compound	symmetry	method	result
InNiRhZr	F-43m	PBEsol	D(E) averaged from about 0.2 eV below to about 0.2 eV above E<sub>F</sub> 0.757 states/eV per atom; average Fermi velocity 3.721 10⁵ m/s; G<sub>VRH</sub> 42.08 GPa; Hill Young's modulus E<sub>H</sub> 116.6 GPa; elastic constant C<sub>11</sub> 194.4 GPa; elastic constant C<sub>12</sub> 157.9 GPa
Y3PdZn2	P-3m1	HSE06	D(E) averaged from about 0.2 eV below to about 0.2 eV above E<sub>F</sub> 0.466 states/eV per atom; G<sub>VRH</sub> 34.20 GPa; Hill Young's modulus E<sub>H</sub> 88.29 GPa; elastic constant C<sub>11</sub> 118.9 GPa; elastic constant C<sub>12</sub> 50.95 GPa; elastic constant C<sub>13</sub> 43.15 GPa